α-quartz SiO₂, C substituting for Si adjacent to F substituting for O, charge -1, C1 symmetry, local vibrational mode: the highest of 3, in a phonon gap; DFT-r2SCAN; normalized kinetic energy distribution (KED) weight in the mode for a neighboring O atom 1.42 Å away from the defect's C 0.32; normalized kinetic energy distribution (KED) weight in the mode for a neighboring O atom 1.40 Å away from the defect's C 0.21; kinetic energy distribution (KED) fraction for the C atom in the defect 0.13; mode kinetic energy fraction on the larger contributor of 2 nearby Si atoms 0.09; mode kinetic energy fraction on the smaller contributor of 2 nearby Si atoms 0.05
4H-SiC, Mg substituting for Si adjacent to a native C interstitial, 4H polytype, charge -2, Cs symmetry, local vibrational mode: the 3rd highest of 3, in a phonon gap; DFT-r2SCAN; mode KE fraction on one Si (1.85 Å from defect C) 0.17; squared amplitude of the mode's normalized mass-weighted eigenvector on one C atom 1.33 Å from the defect's C 0.16; kinetic energy distribution (KED) fraction for the C atom in the defect 0.16; squared amplitude of the normalized mass-weighted eigenvector on a Si atom close to the defect 0.11; mode KE fraction on one Si (1.77 Å from defect C) 0.10; mode KE fraction on one Mg (2.17 Å from defect C) 0.03
HfSiO₄ (space group I4₁/amd), F substituting for O adjacent to a H interstitial defect, charge 0, C1 symmetry, local vibrational mode: the 2nd highest of 4, a bend or wag of H across its bond to Si; DFT-r2SCAN; kinetic energy distribution (KED) fraction for the H atom in the defect 0.96; kinetic energy distribution (KED) fraction for the F atom in the defect 0.02; squared amplitude of the normalized mass-weighted eigenvector on an O atom close to the defect 0.02; angle of the mode eigenvector to the crystallographic c axis at the defect's hydrogen atom 51 deg
HfZrO₄ (space group Pc), Sr substituting for Hf adjacent to a H interstitial defect, polar orthorhombic phase, Hf and Zr in alternate (001) planes, charge -3, C1 symmetry, local vibrational mode: the highest of 3; DFT-r2SCAN; kinetic energy distribution (KED) fraction for the H atom in the defect 0.98
B4 ZnO, N substituting for O adjacent to a H interstitial defect, charge 0, Cs symmetry, local vibrational mode: the highest of 3, mainly a stretch of N-H; DFT-r2SCAN; kinetic energy distribution (KED) fraction for the H atom in the defect 0.93; kinetic energy distribution (KED) fraction for the N atom in the defect 0.07; angle of the mode eigenvector to the crystallographic c axis at the defect's hydrogen atom 72 deg
beta-Si₃N₄ (space group P6₃/m), Ti substituting for Si adjacent to a H interstitial defect, charge -1, Cs symmetry, local vibrational mode: the 3rd highest of 8; DFT-r2SCAN; kinetic energy distribution (KED) fraction for the H atom in the defect 0.93; normalized kinetic energy distribution (KED) weight in the mode for a neighboring N atom 2.12 Å away from the defect's H 0.04; angle of the mode eigenvector to the crystallographic c axis at the defect's hydrogen atom 89 deg
diamond cubic Si, O interstitial defect adjacent to an O interstitial defect, charge 0, Cs symmetry, local vibrational mode: the highest of 4, an asymmetric Si-O-Si stretch; DFT-r2SCAN; fraction of the mode's kinetic energy on one of the two O atoms of the defect 0.77; mode KE fraction on one Si (1.62 Å from defect O) 0.10; mode KE fraction on one Si (1.64 Å from defect O) 0.09; fractional contribution to the mode's kinetic energy from the defect's other oxygen atom 0.03; displacement angle θ relative to ⟨111⟩ (one O of the two in the defect) 8 deg
cubic Y₂O₃ (space group Ia-3), Ge substituting for Y adjacent to N substituting for O, charge +4, C1 symmetry, local vibrational mode: the highest of 4 found about its light atoms; DFT-r2SCAN; kinetic energy distribution (KED) fraction for the N atom in the defect 0.64; normalized kinetic energy distribution (KED) weight in the mode for a neighboring O atom 1.45 Å away from the defect's N 0.20; normalized kinetic energy distribution (KED) weight in the mode for a neighboring O atom 1.48 Å away from the defect's N 0.13; angle between ⟨110⟩ and the displacement of the defect N atom 9 deg
baddeleyite-type HfO₂, Si substituting for Hf adjacent to a N interstitial defect, charge +3, C1 symmetry, local vibrational mode: the highest of 4; DFT-r2SCAN; kinetic energy distribution (KED) fraction for the N atom in the defect 0.73; normalized kinetic energy distribution (KED) weight in the mode for a neighboring O atom 1.36 Å away from the defect's N 0.13; normalized kinetic energy distribution (KED) weight in the mode for a neighboring O atom 1.38 Å away from the defect's N 0.07; normalized kinetic energy distribution (KED) weight in the mode for a neighboring O atom 1.44 Å away from the defect's N 0.04; kinetic energy distribution (KED) fraction for the Si atom in the defect 0.03
theta-Al2O3 (space group C2/m), interstitial H next to interstitial H, charge 0, Cs symmetry, local vibrational mode: the 4th highest of 5, mainly a rattling of the whole H2 molecule; DFT-r2SCAN; fractional contribution to the mode's kinetic energy from the defect's other hydrogen atom 0.53; fraction of the mode's kinetic energy on one of the two H atoms of the defect 0.36
zinc-blende AlAs (space group F-43m), H interstitial defect, charge +1, Cs but nearly C3v symmetry, local vibrational mode: the 3rd highest of 6; DFT-r2SCAN (remark: less sure, as it changed much in a smaller cell; may lie within the host's longitudinal optical band); normalized kinetic energy distribution (KED) weight in the mode for a neighboring Al atom 1.82 Å away from the defect's H 0.30; largest single-atom fractional contribution to the kinetic energy of the mode among 3 nearby aluminum atoms 0.13; kinetic energy distribution (KED) fraction for the H atom in the defect 0.12; normalized kinetic energy distribution (KED) weight of the Al atom contributing 2nd most to the mode out of 3 nearby 0.06; squared amplitude of the normalized mass-weighted eigenvector on an As atom close to the defect 0.03; fraction of the mode's kinetic energy on a nearby Al atom (3rd largest contribution among 3 such atoms) 0.03
zinc-blende GaAs (space group F-43m), C substituting for As adjacent to a H interstitial defect, charge 0, C3v symmetry, local vibrational mode: the 4th highest of 4; DFT-r2SCAN; kinetic energy distribution (KED) fraction for the C atom in the defect 0.84; kinetic energy distribution (KED) fraction for the H atom in the defect 0.07; kinetic energy fraction of the mode localised on the largest contributor of the 3 Ga neighbours at 2.04 Å from the defect C 0.03; fraction of the mode's kinetic energy on a Ga atom 2.04 Å from the defect's C atom (2nd largest fraction among 3 such atoms) 0.03; 3rd highest kinetic energy distribution (KED) fraction among the 3 gallium atoms 2.04 Å from the defect's carbon 0.03; angle between ⟨111⟩ and the displacement of the defect C atom 0 deg
wurtzite GaN (space group P63mc), Al on Ga's site next to interstitial H, charge +1, Cs symmetry, local vibrational mode: the 2nd highest of 6; DFT-r2SCAN (remark: may lie within the host's longitudinal optical band); mode KE fraction on one Ga (1.92 Å from defect H) 0.02
monoclinic ZrO₂, C substituting for O adjacent to a H interstitial defect, charge +1, at a 3-fold site of O, C1 symmetry, local vibrational mode: the 2nd highest of 3, a bend or wag of H across its bond to C; DFT-r2SCAN; kinetic energy distribution (KED) fraction for the H atom in the defect 0.90; kinetic energy distribution (KED) fraction for the C atom in the defect 0.06; normalized kinetic energy distribution (KED) weight in the mode for a neighboring O atom 1.50 Å away from the defect's C 0.04
beta-Ga₂O₃, C substituting for O adjacent to a H interstitial defect, charge +3, at a 3-fold site of O, C1 but nearly Cs symmetry, local vibrational mode: the 5th highest of 5; DFT-r2SCAN (remark: may lie within the host's longitudinal optical band); kinetic energy distribution (KED) fraction for the C atom in the defect 0.51; normalized kinetic energy distribution (KED) weight in the mode for a neighboring O atom 1.46 Å away from the defect's C 0.17; normalized kinetic energy distribution (KED) weight in the mode for a neighboring O atom 1.45 Å away from the defect's C 0.16
InGaZnO₄ (space group P2/m), N substituting for O adjacent to an In vacancy, Ga and Zn ordered in rows, charge +2, C1 symmetry, local vibrational mode: the 3rd highest of 3; DFT-r2SCAN; normalized kinetic energy distribution (KED) weight in the mode for a neighboring O atom 1.26 Å away from the defect's N 0.43; normalized kinetic energy distribution (KED) weight in the mode for a neighboring O atom 1.27 Å away from the defect's N 0.41; kinetic energy distribution (KED) fraction for the N atom in the defect 0.16